First-principles data

Compound  Space group  Theory  Result
FeBaN₃  C2/m, #12  DFT (r2SCAN)  magnetic moment per atom 0.00 μB/atom
Sn₅Sc₆  Ibam, #72  DFT (r2SCAN)  n(Sc 3d) per atom summed over filled states 1.8; mean energy of the filled scandium 3d states measured from the Fermi level -1.45 eV; n(Sn 5s) per atom summed over filled states 1.4; mean energy of the filled tin 5s states measured from the Fermi level -7.40 eV; n(Sn 5p) per atom summed over filled states 3.2; mean energy of the filled tin 5p states measured from the Fermi level -2.20 eV
SrNa₂Br₄  Imma, #74  DFT (r2SCAN)  r2SCAN band gap without spin-orbit coupling 4.98 eV
Dy5S7  C2/m  DFT (r2SCAN)  mean net atomic charge of Dy from Bader analysis 1.91 e; mean net atomic charge of S from Bader analysis -1.37 e
CdLiCsO₂  C2/m, #12  r2SCAN with spin–orbit coupling  SOC-induced valence-band spin splitting 0.00 meV; spin-splitting coefficient α_VB 0.00 eV Å; conduction-electron spin splitting 0.00 meV; linear spin-splitting coefficient of the conduction band 0.00 eV Å
MnW₂VB₄  Pmm2, #25  DFT (r2SCAN)  NN B–B separation 1.82 Å; nearest-neighbour Mn–B distance 2.22 Å; nearest-neighbour V–B distance 2.26 Å; nearest-neighbour W–B distance 2.28 Å
MgSr₂GeN  P4/mmm, #123  DFT (r2SCAN)  mean net atomic charge of Sr from Bader analysis 1.35 e; mean net atomic charge of Mg from Bader analysis 1.53 e; mean net atomic charge of Ge from Bader analysis -1.95 e; mean net atomic charge of N from Bader analysis -2.27 e
RhRu₃Ti₄  Pmmm, #47  DFT (r2SCAN)  3d-projected local density of states at the Fermi level per eV per titanium atom 0.44; 4d-projected local density of states at the Fermi level per eV per ruthenium atom 0.16; 4d-projected local density of states at the Fermi level per eV per rhodium atom 0.43
BiBSe3O9  P21/c  DFT (r2SCAN)  V_zz at the Bi nucleus 12.8 ×10²¹ V/m²; Bi quadrupolar asymmetry parameter η_Q 0.58; magnitude of C_Q(Bi) 131 MHz; highest ν_NQR(Bi) 21.2 MHz; V_zz at the B nucleus -0.43 ×10²¹ V/m²; B quadrupolar asymmetry parameter η_Q 0.74
GeF₃  R3̄, #148  DFT (r2SCAN)  bulk modulus B 21 GPa
Ga₅Mg₆Ge  Cmmm, #65  DFT (r2SCAN)  4s-projected local density of states at the Fermi level per eV per gallium atom 0.086; 4p-projected local density of states at the Fermi level per eV per gallium atom 0.43; 4s-projected local density of states at the Fermi level per eV per germanium atom 0.071; 4p-projected local density of states at the Fermi level per eV per germanium atom 0.41
Ni₃Fe₂VP₆O₂₄  R3, #146  r2SCAN+U  3d-projected local density of states at the Fermi level per eV per nickel atom 0.42; 3d-projected local density of states at the Fermi level per eV per iron atom 0.021; 3d-projected local density of states at the Fermi level per eV per vanadium atom 0.020; 3p-projected local density of states at the Fermi level per eV per phosphorus atom 0.006; 2p-projected local density of states at the Fermi level per eV per oxygen atom 0.21
Na4Se3S  P3m1  DFT (r2SCAN)  r2SCAN band gap without spin-orbit coupling 0.98 eV
C₈H₇CoNO₅  P1̄, #2  r2SCAN+rVV10  nearest-neighbour H–O distance 0.98 Å; nearest-neighbour N–H distance 1.02 Å; nearest-neighbour H–C distance 1.08 Å; nearest-neighbour C–O distance 1.26 Å; NN C–C separation 1.39 Å; nearest-neighbour Co–O distance 1.99 Å
V₂CSb  P6₃/mmc, #194  DFT (r2SCAN)  interband imaginary permittivity ε″ at 0.5 eV 88; interband imaginary permittivity ε″ at 0.75 eV 54; interband imaginary permittivity ε″ at 1 eV 50; interband imaginary permittivity ε″ at 1.25 eV 42; interband imaginary permittivity ε″ at 1.5 eV 32; interband imaginary permittivity ε″ at 2 eV 18
Hg₂PbRb₂Te₄  C2/m, #12  r2SCAN+rVV10  average volume of rubidium atoms by Bader partitioning 30.1 Å^3; average volume of lead atoms by Bader partitioning 26.6 Å^3; average volume of mercury atoms by Bader partitioning 27.3 Å^3; average volume of tellurium atoms by Bader partitioning 45.8 Å^3
CoMg₂K₃F₉  P3̄m1, #164  r2SCAN+U  density of states effective mass for electrons 14 m_0; electron effective density of states (Nc) at room temperature 1.3e+21 per cm³; CB1–CB2 separation within the CBM spin channel 1.14 eV; E_CBM(opposite spin) − E_CBM 1.56 eV; hole mass 26 m_0; hole DOS effective mass 18 m_0
La3Ag4Si2  C2/m  DFT (r2SCAN)  elastic stiffness C11 105 GPa; elastic stiffness C12 57.5 GPa; elastic stiffness C13 50.6 GPa; elastic stiffness C22 143 GPa; elastic stiffness C23 54.7 GPa; elastic stiffness C33 111 GPa
CuRu₂MgY₄  R3̄m, #166  DFT (r2SCAN)  shear modulus G 30.4 GPa; Young's modulus 81.6 GPa; transverse contraction ratio 0.34; D_calc 6.32 g/cm3; bulk modulus B 86.3 GPa; elastic anisotropy index Aᵁ 0.02
HfTiSe4  P2/m  r2SCAN+rVV10  volume 23.7 Å³/atom
AmAl₂Cl₈  P2/c, #13  r2SCAN+rVV10  magnitude of m_s(Am) with SOC 6.47 μ_B; total spin magnetization with SOC 6.87 μB per formula unit
SnLiKAs₂  C2/m, #12  r2SCAN+rVV10 shifted to the HSE06 gap  computed optical absorption onset relative to E_g 0.08 eV; direct absorption edge (α = 10 μm⁻¹) 2.37 eV; direct optical absorption coefficient α at λ = 589 nm 6.5 per μm; photovoltaic efficiency limit of a 0.5 μm film from direct optical transitions 17.7 %
Bi2Ti2O7  C2/m  r2SCAN shifted to the HSE06 gap with spin–orbit coupling  direct absorption edge (α = 1 μm⁻¹) 3.81 eV; computed optical absorption onset relative to E_g 0.36 eV; direct absorption edge (α = 10 μm⁻¹) 4.10 eV; direct optical absorption coefficient α at λ = 589 nm 0.00 per μm; photovoltaic efficiency limit of a 0.5 μm film from direct optical transitions 0.4 %
RuLaAs₂  I4/mmm, #139  DFT (r2SCAN)  real part ε_1 of the complex permittivity for 633 nm light -0.82; optical dielectric constant (imaginary part, 633 nm) 17
SrNi(CN)₄·5H₂O  C2/m, #12  r2SCAN+rVV10  V_zz at the Sr nucleus 3.62 ×10²¹ V/m²; Sr quadrupolar asymmetry parameter η_Q 0.17; magnitude of C_Q(Sr) 26.7 MHz; highest ν_NQR(Sr) 4.44 MHz
Ba₆P₂I₃Br  C2/m, #12  r2SCAN+rVV10  computed band gap 0.00 eV
CaSrPo₂  R3̄m, #166  r2SCAN+rVV10  volume 36.9 Å³/atom
Na2Ni5O10  P-1  r2SCAN+U  mean net atomic charge of Na from Bader analysis 0.90 e; mean net atomic charge of Ni from Bader analysis 1.49 e; mean net atomic charge of O from Bader analysis -0.93 e
IrRhBiO₆  P4₂nm, #102  DFT (r2SCAN)  computed E_gap with SO coupling 0.00 eV
FeHgO₃  P2₁/m, #11  r2SCAN+U+rVV10  energy above hull (E_hull) 186 meV per atom; D_calc 7.39 g/cm3; DFT+SOC formation energy -0.861 eV/atom
Co₂Ca₅N₆  C2/c, #15  DFT (r2SCAN)  density of states effective mass for electrons 7.3 m_0; electron effective density of states (Nc) at room temperature 5e+20 per cm³; CB1–CB2 separation within the CBM spin channel 0.00 eV; hole mass 3.0 m_0; hole DOS effective mass 3.1 m_0; valence band effective density of states N_v at room temperature 1.4e+20 per cm³
CsNa₂Fe₃P₄O₁₄Cl  C2/c, #15  hybrid DFT (HSE06)  computed band gap 4.24 eV